Calculations on orthorhombic V-Fe-Ni compound VFe2Ni9 in #71 with r2SCAN meta-GGA (remark: doubtful) yield a mean Fe–neighbor distance (12 nearest neighbors) of 2.489 Å.